First-principles data

Q: What does HSE06 give for triclinic NSe₂Cl₃ in P1̄, no. 2?
A: The calculated minimum direct energy gap is 2.08 eV.

Q: What does r2SCAN+rVV10 give for KNa2P in P63/mmc?
A: The volume is 27.5 Å³ per atom.